## bare Si(100), with buckled dimers (p(2×2)) versus dried amorphous SiO2, with strained, exposed Si and 1.4 free OH per nm², initial uptake of B2H6 with no inhibitor, partial pressure of the precursor: 10 Pa
transition-state theory on optB88-vdW//r²SCAN+rVV10 (no better than guessing on published processes) results
remark: r2SCAN+rVV10 missed its lab check on sticking probabilities; first steps on ideal surfaces, not a film's selectivity; one patch of a glass that a learned potential made; the limits are for a further step that takes 1 s or no time; the slab has a lower form; this approach missed its lab check on selectivity; uptake on bare Si may be too low
lower limit of log10 of the uptake rate on bare Si over that on dried SiO2 (400 °C): 1.5
lower limit of log10 of the uptake rate on bare Si over that on dried SiO2 (500 °C): -1.0
lower limit of log10 of the uptake rate on bare Si over that on dried SiO2 (600 °C): -2.3
upper limit of log10 of the uptake rate on bare Si over that on dried SiO2 (400 °C): 4.2
upper limit of log10 of the uptake rate on bare Si over that on dried SiO2 (500 °C): 5.3
upper limit of log10 of the uptake rate on bare Si over that on dried SiO2 (600 °C): 5.4